First-principles data

| compound | space group | method | remark | energy of formation [eV/atom] |
|---|---|---|---|---|
| Hf3NbC2N2 | R-3m | DFT (r2SCAN) | - | -1.51 |
| HfZrW2C4 | P2/m | RPA@r2SCAN | - | -0.52 |
| Co2CuIn2 | I4/mmm | DFT (PBEsol) | - | 0.15 |
| MnAu4CuGa2 | P4/mmm | DFT (LDA) | not the ground state | -0.06 |
| Li4IrAuIn2 | P-6m2 | mBEEF | - | -0.37 |
| SnSb4Se7 | P-3m1 | rev-vdW-DF2 | - | -0.31 |
| Mn2TiS4 | Cm | PET-OMat-S (machine-learned potential) | - | -0.91 |
| Ta2CrWN2 | P21/m | SevenNet-0 (machine-learned potential) | - | -0.77 |
| TlInF6 | R-3 | DFT (PBEsol) | - | -2.14 |
| HfAu2 | I4/mmm | DFT (PBEsol) | - | -0.63 |
| Pb5S2Se2Te | R3m | DFT (r2SCAN) | - | -0.63 |
| Cu2Se3 | Immm | hybrid DFT (HSE06) | - | 0.03 |